DFT results

[DFT (PBEsol)] amorphous SiO2 with 4.1 OH per nm², band of the symmetric Si-O stretch of O bonded to C and Si (mixed with the Si-C stretch of CH2 bonded to C and Si; one mode per cell) at the reacting site after the step O-H* + Si(nPr)(OMe)3 → O-Si(nPr)(OMe)2* + MeOH, 1.5 nm² cell (remark: not checked against measurements; one small patch, and a learned potential made the glass; another conformer than in r2SCAN+rVV10; the product may have lower forms; rough, from few k-points): total in-plane IR intensity per cell (both components added) = 130 km/mol
[DFT (PBEsol)] clean Ir(111) surface, band of the rock of CH3 bonded to Ga (the 2nd highest in wavenumber of 3 such; 2 modes per cell) at the reacting site after the step GaMe3 → GaMe2* + Me*, cell area 1.0 nm² (remark: not checked against measurements; the product may have lower forms): I_IR per cell (E ⊥ surface) = 0.2 km/mol
[rev-vdW-DF2] Ru(0001), with a quarter layer of O in hcp hollows (2×2), band of the skeletal bend at C bonded to three C, Pt and Ru (mixed with the rock of CH2 bonded to C and Ru; skeletal bend at CH bonded to two C and Pt; the 4th highest in wavenumber of 4 such; one mode per cell) at the reacting site after the step Pt(MeCp)Me3 → C9H15Pt* + H* (Pt(MeCp)Me3 dissociates at a C-H bond of the ring's methyl), cell area 1.0 nm² (remark: not checked against measurements; the product may have lower forms): I_IR per cell (E ⊥ surface) = 3.0 km/mol
[rev-vdW-DF2] bare Ge(100), with buckled dimers (p(2×2)), band of the Mo-O stretch of O bonded to Mo (one mode per cell) at the reacting site after the step MoO2Cl* → MoO2* + Cl* (earlier: MoO2Cl2 dissociates at its bond to Cl), 1.3 nm² cell (remark: not checked against measurements; the product may have lower forms): I_IR per cell (E ⊥ surface) = 3.4 km/mol
[DFT (PBEsol)] bare Si(001)-2×1, band of the umbrella of CH3 bonded to Ge (one mode per cell) at the reacting site after the step GeH3CH3(g) → GeH2CH3* + H* (at the two atoms of one dimer (bare Si and bare Si)), cell area 2.4 nm² (remark: not checked against measurements; the product may have lower forms): I_IR per cell (E ⊥ surface) = 0.0 km/mol
[rev-vdW-DF2] InGaZnO₄ (amorphous, surface OH: 6.9 nm⁻²), band of the Ga-O stretch of OH bonded to Ga (one mode per cell) at the reacting site after the step O-H* + Si(OEt)4 → O-Si(OEt)3* + EtOH, cell area 1.2 nm² (remark: not checked against measurements; one small patch, and a learned potential made the glass; the product may have lower forms): I_IR per cell (E ⊥ surface) = 14 km/mol
[DFT (PBEsol)] clean Mo(110) surface, band of the C-H stretch of CH3 bonded to In and Mo (the lower in wavenumber of 2 such; one mode per cell) at the reacting site after the step InMe3 → InMe2* + Me*, cell area 1.1 nm² (remark: not checked against measurements; the product may have lower forms): I_IR per cell (E ⊥ surface) = 1.8 km/mol
[DFT (PBEsol)] β-Si3N4(0001) with 6.0 OH and 6.0 NH per nm², band of the N-H stretch of hydrogen-bonded NH bonded to two Si (one mode per cell) at the reacting site before the step O-H* + Hf(NMe2)4 → O-Hf(NMe2)3* + HNMe2, 1.5 nm² cell (remark: not checked against measurements; rough, from few k-points): total in-plane IR intensity per cell (both components added) = 550 km/mol
[r2SCAN+rVV10] Ga₂O₃(010) (β phase, clean surface), band of the symmetric C-H stretch of CH3 bonded to N (2 modes per cell) at the reacting site after the step SiMe3(NMe2) → SiMe3* + NMe2*, cell area 1.4 nm² (remark: not checked against measurements; the product may have lower forms): I_IR per cell (E ⊥ surface) = 50 km/mol
[r2SCAN+rVV10] hydroxylated monoclinic HfO₂(-111) slab carrying 2.3 bridging and 2.3 terminal OH groups per square nanometer, band of the symmetric Si-Cl stretch of Cl bonded to Si (mixed with the Hf-O stretch of O bonded to three Hf and Si; skeletal bend at Si bonded to two Cl, two O and Si; the lower in wavenumber of 2 such; one mode per cell) at the reacting site after the step O-H* + Si2Cl6 → O-Si(SiCl3)Cl2* + HCl (SiCl3 = trichlorosilyl), cell area 1.3 nm² (remark: not checked against measurements; the product may have lower forms): I_IR per cell (E ⊥ surface) = 12 km/mol